[ωB97M-V/SMD//B3LYP-D4] Si–O cleavage reaction Si(CH3)2(OH)–OSiH3 + OH⁻ + N(CH3)4⁺ in water (cluster model of low-κ OSG), 3 further explicit waters, etchant at 1 mol/L, its parts already together, associative path (remark: this method missed its lab check): electronic complexation energy (reactant complex minus separated reactants) = -74.5 kJ mol⁻¹, electronic energy ΔE of the first TS (formation of the silicon-oxygen bond) with the isolated reactants as zero = -14.0 kJ mol⁻¹, ΔEel(separated reactants → intermediate adduct) = -37.0 kJ mol⁻¹, electronic energy of the silicon–oxygen bond cleavage transition state (TS2) referenced to the infinitely separated reactants = -30.0 kJ mol⁻¹, relative electronic energy of the product complex (separated reactants set to zero) = -77.9 kJ mol⁻¹
[ωB97M-V/SMD//B3LYP-D4] H3O⁺-mediated Mo–O bond hydrolysis in MoO2(OH)–OMoO2OH (MoO3 cluster model) in aqueous solution, 6 further explicit waters, etchant at 1 mol/L, hydrolysis (remark: this method missed its lab check; includes the metal's uptake of water; the metal may hold too few waters; forms with a further bridge, which can be much lower, were left out): electronic complexation energy (reactant complex minus separated reactants) = -95.2 kJ mol⁻¹, relative electronic energy of the Mo–O cleavage transition state (separated reactants as zero) = -48.4 kJ mol⁻¹, relative electronic energy of the product complex (separated reactants set to zero) = -63.7 kJ mol⁻¹
[ωB97M-V/SMD//B3LYP-D4] aqueous-phase scission of the silicon–germanium bond in Si(GeH3)(OH)2-GeH3 (a molecular model for SiGe) by HF, 1 further explicit water, etchant at 1 mol/L, associative path (remark: this method missed its lab check): electronic complexation energy (reactant complex minus separated reactants) = -28.1 kJ mol⁻¹, electronic energy of TS1 (Si–F bond formation and 2 H transfers) relative to the separated reactants = 24.3 kJ mol⁻¹, ΔEel(separated reactants → intermediate adduct) = 4.2 kJ mol⁻¹, electronic energy of TS2 (Si-Ge bond cleavage and H transfer) relative to the separated reactants = 30.2 kJ mol⁻¹, relative electronic energy of the product complex (separated reactants set to zero) = -141.5 kJ mol⁻¹